First-principles data

monoclinic SiP<sub>2</sub>O<sub>7</sub> by DFT-HSE06 => calculated band-gap energy 8.33 eV
orthorhombic SrV<sub>2</sub>O<sub>6</sub> (Pnma) by DFT-r2SCAN => r2SCAN electronic dielectric constant 4.33
hexagonal TaRhGa (P-62m) by r2SCAN+rVV10 => D<sub>calc</sub> 12.99 g/cm3, energy relative to the most stable decomposition products 29 meV per atom, cohesive energy 6.31 eV per atom, N(E<sub>F</sub>) 0.49 per eV per atom
rhombohedral Sm<sub>6</sub>SbO<sub>12</sub> (R-3) by r2SCAN with the gap of HSE06, with independent particles => thin-film extinction coefficient (k) at λ = 248 nm 0.00, film refractive index at 248 nm 2.07
hexagonal SnTa<sub>3</sub>S<sub>6</sub> (P6<sub>3</sub>/mcm) by DFT-r2SCAN => current spin polarization (I<sub>maj</sub> − I<sub>min</sub>)/(I<sub>maj</sub> + I<sub>min</sub>) 0.00 %, ω<sub>p</sub>,min over all directions 0.57 eV, largest principal value of the plasma frequency tensor 2.86 eV, resistivity × mean free path (ρλ) 37.8 10⁻¹⁶ Ω m², ρ × λ (best axis) 25.8 10⁻¹⁶ Ω m², highest ρλ among the transport axes 607.3 10⁻¹⁶ Ω m²
AgIn2AsTe2 (Cc), (101) surface by r2SCAN+rVV10 => surface energy γ 0.49 J/m2
tetragonal Sr<sub>2</sub>OTe (P4/nmm) by DFT-r2SCAN => average volume per atom 27.2 Å^3/atom
trigonal Fe<sub>3</sub>Co<sub>4</sub>Ge<sub>2</sub> (P-3m1) by DFT-r2SCAN => maximum local magnetic moment 3.06 μ_B, J<sub>s</sub> 1.62 T, absolute spin polarisation at the Fermi level 41 %, min(E<sub>non</sub>-FM) − E<sub>FM</sub> 104 meV per magnetic atom
tetragonal Sb<sub>2</sub>OS<sub>2</sub> (P4/nmm) by G₀W₀@r2SCAN (with r2SCAN's spin-orbit coupling added) => calculated direct bandgap E<sub>g</sub>,dir (G0W0 with SOC) 0.17 eV, calculated G0W0+SOC direct–fundamental gap difference 0.00 eV
CsCl-type GdAu by time-dependent r2SCAN => main peak position of the TDDFT energy-loss function 12.7 eV
cubic Mg<sub>3</sub>CdSe<sub>4</sub> (P-43m) by Boltzmann equation in r2SCAN => proportion of κ<sub>L</sub> due to wave-like phonon tunnelling at 300 K (Boltzmann equation, r2SCAN) 1.36 %, ratio of maximum to minimum directional lattice thermal conductivity at 300 K from the Boltzmann transport equation with the r2SCAN functional 1.00, worst-direction phonon thermal conductivity k<sub>ph</sub> at 300 K (Boltzmann transport, r2SCAN) 9.35 W m⁻¹ K⁻¹, ⟨Γ/ω⟩ (phonon BTE, r2SCAN, 300 K) 0.80 %, orientationally averaged κ<sub>lat</sub> at 300 K from r2SCAN 9.35 W m⁻¹ K⁻¹
NbFeSb half-Heusler, (100)-oriented surface, treated as non-magnetic by DFT-r2SCAN => surface energy γ 2.41 J/m2
LiOsF6 (R-3) by DFT-r2SCAN => calculated band-gap energy 2.06 eV
orthorhombic Li<sub>5</sub>AsS<sub>4</sub>Br<sub>2</sub> (Amm2) by DFT-HSE06 => calculated band-gap energy 3.21 eV
tetragonal U<sub>2</sub>N<sub>2</sub>Te (I4/mmm) by DFT-r2SCAN => formation energy per atom -1.67 eV per atom
hexagonal DyMgAl (P-62m), (11-21)-oriented surface by DFT-r2SCAN => surface energy γ 1.20 J/m2
orthorhombic LaGaTe<sub>2</sub> (Pmc2<sub>1</sub>) by r2SCAN+rVV10 => average volume per atom 31.1 Å^3/atom
BaNi2F6 (P-31m) by DFT-r2SCAN (remark: the magnetic order is undecided) => magnetization M 0.44 μB/atom
hexagonal TlSc<sub>4</sub>N<sub>3</sub> (P6<sub>3</sub>/mmc) by DFT-HSE06 (remark: without scattering by electrons; metallic, and in good metals electrons carry most of the heat; the lattice part leaves out scattering by electrons, so may be too high) => a-axis lattice thermal conductivity at 300 K (BTE, HSE06) 21.78 W m⁻¹ K⁻¹, bb component of the lattice thermal conductivity tensor at 300 K (BTE with HSE06 force constants) 21.78 W m⁻¹ K⁻¹, HSE06 lattice thermal conductivity κ<sub>lat</sub> in the c direction at 300 K from the phonon Boltzmann equation 7.71 W m⁻¹ K⁻¹, average lattice thermal conductivity without isotope scattering at 300 K from the Boltzmann transport equation using HSE06 17.19 W m⁻¹ K⁻¹, lattice thermal conductivity along the most conductive direction at 300 K from the Boltzmann transport equation with HSE06 21.78 W m⁻¹ K⁻¹
orthorhombic Ca<sub>3</sub>Al<sub>2</sub>Ge<sub>2</sub> (Immm) by DFT-r2SCAN => D<sub>calc</sub> 3.05 g/cm3, energy relative to the most stable decomposition products -12 meV per atom, cohesive energy 3.64 eV per atom, N(E<sub>F</sub>) 0.25 per eV per atom
triclinic K<sub>3</sub>Ge<sub>3</sub>N<sub>5</sub> (P-1) by DFT-r2SCAN => D<sub>calc</sub> 3.90 g/cm3, energy relative to the most stable decomposition products 70 meV per atom, cohesive energy 3.64 eV per atom
monoclinic HgSnS<sub>3</sub> (P2<sub>1</sub>/m) by DFT-r2SCAN => K<sub>0</sub> 36 GPa
tetragonal V<sub>6</sub>MnGa (P4/mmm) by DFT-r2SCAN => maximum local magnetic moment 1.82 μ_B, J<sub>s</sub> 0.15 T, absolute spin polarisation at the Fermi level 40 %, min(E<sub>non</sub>-FM) − E<sub>FM</sub> 9 meV per magnetic atom
β-HgCrO<sub>4</sub> by DFT-r2SCAN => formation energy per atom -1.32 eV per atom